Simulation summary

Zn₄S₂SeTe [I4̄2m]
functional: PET-MAD-S 1.6 (machine-learned potential)
lowest optical-branch frequency at the BZ center (negative for an imaginary mode): 79.72 cm⁻¹
average lattice thermal conductivity at 300 K: 14.14 W m⁻¹ K⁻¹
κ_L perpendicular to c at 300 K: 14.81 W m⁻¹ K⁻¹
κ_L along the c axis at 300 K: 12.79 W m⁻¹ K⁻¹
lattice thermal conductivity (κ_xx + κ_yy + κ_zz)/3 at 300 K with one isotope per element: 14.78 W m⁻¹ K⁻¹